First-principles data

[r2SCAN] plutonium platinum silicide PuPt2Si2 [P4/nmm] (remark: not the ground state; doubtful: it includes the strain energy of another functional's geometry): ΔHf = -1.06 eV atom⁻¹
[AM05] yttrium copper selenide YCuSe2 [P3m1] (remark: doubtful: it includes the strain energy of another functional's geometry): ΔHf = -1.20 eV atom⁻¹
[PBEsol] UGeO4 [I41/a]: ΔHf = -2.42 eV atom⁻¹
[PBEsol] FeCo4PdPt5Cu [Pm]: ΔHf = -0.08 eV atom⁻¹
[r2SCAN] Mg-Cu-Zn compound Mg4Cu2Zn [R-3m]: ΔHf = -0.03 eV atom⁻¹
[MACE-MPA-0 (machine-learned potential)] strontium iridium germanide Sr2IrGe [Amm2]: ΔHf = -0.46 eV atom⁻¹
[PET-OMat-S (machine-learned potential)] Hf-Zr-Al compound HfZrAl3 [C2]: ΔHf = -0.48 eV atom⁻¹
[r2SCAN] ZrTiN2 [I41/amd]: ΔHf = -1.88 eV atom⁻¹
[rSCAN] hafnium zirconium silicide HfZr3Si8 [Cm] (remark: doubtful: it includes the strain energy of another functional's geometry): ΔHf = -0.65 eV atom⁻¹
[PET-OMat-S (machine-learned potential)] Mg3Zn8Al [R3m]: ΔHf = -0.07 eV atom⁻¹
[PBEsol] KTlAu2Te2 [P-3m1]: ΔHf = -0.38 eV atom⁻¹
[rev-vdW-DF2] Ba2SnPbRh2Ge4 [Amm2] (remark: doubtful: it includes the strain energy of another functional's geometry): ΔHf = -0.54 eV atom⁻¹
[LDA] zirconium titanium tin selenide Zr2TiSn2Se10 [C2/m] (remark: doubtful: it includes the strain energy of another functional's geometry): ΔHf = -0.90 eV atom⁻¹
[r2SCAN] niobium germanide Nb8Ge [Fmmm]: ΔHf = -0.08 eV atom⁻¹
[LDA] Rb2Na2Cd2TeSe3 [Pm] (remark: doubtful: it includes the strain energy of another functional's geometry): ΔHf = -0.89 eV atom⁻¹
[r2SCAN+rVV10] Y2Ni2Se [R-3m] (remark: doubtful: it includes the strain energy of another functional's geometry): ΔHf = -1.08 eV atom⁻¹